* Ni2AgRu3 [P3m1]: HSE06 magnetic moment per atom 0.33 μB/atom
* AlLaO3 [Imma]: r2SCAN static relative permittivity 26.8; vs experimental value: AlLaO3 (phase not stated): static permittivity = 24
* Na4Br3F [Pm-3m]: TPSSh calculated bandgap 5.53 eV
* CoIrRuNb [Pmmm], (001)-plane biaxial strain: +1.6%, cell clamped out of plane: r2SCAN mean nearest-neighbour (NN) spacing 2.714 Å, shortest Nb–neighbor distance in the first coordination shell 2.714 Å, d_max from Nb to its first coordination shell 2.725 Å
* ZrNa2K2S3Se [Cm]: r2SCAN crystallographic density Dx 2.037 g/cm^3, mean nearest-neighbour (NN) spacing 2.675 Å, lattice parameter along the a axis 9.849 Å, lattice parameter b 9.706 Å, c 8.173 Å, β (conventional cell) 125.4 degrees
* La2GaSi [Pmc21]: r2SCAN atomic volume 26.9 Å3/atom
* Sn3Pt3LaBa2 [R32]: HSE06 atomic volume 27.8 Å3/atom
* Fe2MnCrZr2 [C2/m]: PBEsol+DMFT calculated bandgap 0.00 eV
* Pb2CGe [P63mc]: PBEsol compression modulus 57 GPa
* BiGa4As3 [P-43m]: LC-ωPBE calculated bandgap 4.67 eV
* MoGd3O6 [R-3]: M06-SX (remark: doubtful: the run may have ended in a false, metastable or unconverged electronic or spin state) calculated bandgap 1.87 eV
* PdV2 [P4/nmm], under 6 GPa: r²SCAN-L density of states N(E) averaged over approximately EF ± 0.2 eV 0.883 states/eV per atom